Formula  Space group  Case  Method  Result
Sr2MnZnO2S2  Cm  -  PBEsol  transverse wave speed cT in a polycrystalline solid 2.658 km s⁻¹; Debye characteristic temperature from elastic data 333.0 K
Sc3Hf2AlRh6  Immm  -3.6% biaxial strain in the (010) plane, other dimensions held  MACE-MPA-0 (machine-learned potential)  strain energy per atom 50.30 meV per atom; ⟨σ∥⟩ (tension positive) -15.00 GPa
CaGeIn4Se8  R3m  -  HSE06  atomic volume 27.8 Å³/atom
AlB2N2P  I-4m2  -3% uniaxial strain along [110]  PBEsol  calculated lowest direct band-gap energy E_dir 0.986 eV
GaSbNP  P3m1  -  r2SCAN  E_f 0.11 eV per atom
BeZn3S4  I-42m  -  HSE06  calculated energy band gap 4.02 eV
Fe2Pd3Ag  P4/mmm  -  v2-sregTM  density of states N(E) averaged over approximately EF ± 0.4 eV 0.735 states/eV per atom; spin polarisation of the electronic states near the Fermi level -58.79 %; largest on-site spin moment 3.085 Bohr magnetons
Mg2LaYSc2Pt4  C222  -  PET-MAD-S 1.6 (machine-learned potential)  bulk modulus B 92 GPa
NbW2Mo  F-43m  -  PBEsol  polarization-averaged intraband plasma energy 7.452 eV; ρ0λ averaged over transport directions 7.833 10⁻¹⁶ Ω m²; ν (Hill average) 0.306; longitudinal sound speed in the polycrystalline material 5.525 km s⁻¹; transverse wave speed cT in a polycrystalline solid 2.922 km s⁻¹; Debye characteristic temperature from elastic data 386.2 K
SnI2 (tin(II) iodide)  C2/m  -  LDA  softest optical mode frequency at q = 0 (negative if unstable) 23.93 cm⁻¹
cubic Mn2RuSn  F-43m  -1.5% biaxial strain in the (111) plane  BEEF-vdW  atomic volume 15.4 Å³/atom
LaPtZn  P-6m2  -  PBEsol  bulk modulus B 92 GPa